Computed values

When GaP (F-43m) with Sc on 3.12% of the Ga sites (7.7×10²⁰ cm⁻³) (periodic array of neutral dopants, at the undoped r2SCAN lattice, no spin-orbit coupling) is calculated with HSE06 on r²SCAN geometries (remark: not checked against measurements), the mean energy of the third-lowest Sc d level in the conduction band (above the valence band edge) is 3.19 eV, the bottom of the third-lowest Sc d level in the conduction band (above the valence band edge) is 3.19 eV, the top of the third-lowest Sc d level in the conduction band (above the valence band edge) is 3.19 eV, the filling of the third-lowest Sc d level in the conduction band is 0.0 % and the share on Sc of the third-lowest Sc d level in the conduction band is 26 %.